Simulation summary

Crystal, Space group, Case, Theory, Remark, ⁶⁹Ga isotropic hyperfine coupling [MHz], Anisotropic part (A∥ − a_iso)/2 of the ⁶⁹Ga hyperfine interaction [MHz]
α-gallium nitride, -, "complex formed by indium incorporated on the gallium sublattice and fluorine incorporated on the nitrogen sublattice, charge +1, spin 1/2, about Cs symmetry, nucleus: Ga with 3 N at 1.90 to 1.91 Å and 1 F at 2.10 Å, 3.33 Å from the atom with the most spin, mean of 2 alike", PBEsol on HSE06 geometries, this charge is never the stable one; the isotropic part lacks core polarization, 69.4, 11.3
zinc-blende gallium arsenide, -, "complex formed by a hydrogen interstitial and boron incorporated on the gallium sublattice, charge 0, spin 1/2, about C3v symmetry, nucleus: Ga with 4 As at 2.45 to 2.46 Å, 10.49 Å from the atom with the most spin, mean of 3 alike", HSE, the isotropic part lacks core polarization, 5.90, 0.14
zinc-blende gallium phosphide, "F-43m, no. 216", "complex formed by a hydrogen interstitial and nitrogen incorporated on the phosphorus sublattice, charge 0, spin 1/2, about C3v symmetry, nucleus: Ga with 1 H at 2.12 Å and 3 P at 2.33 Å, with the most spin", PBEsol on HSE06 geometries, the isotropic part lacks core polarization, 846, 94.0
monoclinic gallium oxide, -, "iron incorporated on the gallium sublattice, charge -1, spin 2, on the Ga site with 6 O at a mean 2.00 Å, about Cs symmetry, nucleus: Ga with 4 O at 1.81 to 1.87 Å, 3.34 Å from the atom with the most spin, mean of 2 alike", r2SCAN on HSE06 geometries, the isotropic part lacks core polarization; in a test radical the isotropic part was over 25% off the all-electron value, 10.2, 0.63
InGaZnO4, P2/m, "W on Ga's site, Ga and Zn ordered in rows, charge +2, spin 1/2, about Cs symmetry, nucleus: Ga with 5 O at 1.85 to 2.14 Å, 3.4 Å from the atom with the most spin, mean of 2 alike", r2SCAN on HSE06 geometries, sensitive to the k-mesh; the isotropic part lacks core polarization; in a test radical the isotropic part was over 25% off the all-electron value, 30.2, 0.91